DFT results

* fluorinated bixbyite In2O3(111), with 3.4 bridging F per nm², surface In atom (bonded to 5 O, and to 2 O of the adsorbate; 1.5 Å below the adsorbate-free surface's top heavy atom) beside reacted hexafluoroacetylacetone (enol) (split into C5HF6O2 (on In) and H (on O)), coverage 0.56 per nm²: r²SCAN+rVV10 (remark: other products may be lower) shortest In–O bond length 2.09 Å, longest In–O bond length 2.32 Å, shortest In–O bond length to the adsorbate 2.28 Å, maximum In–O bond distance to the adsorbate 2.39 Å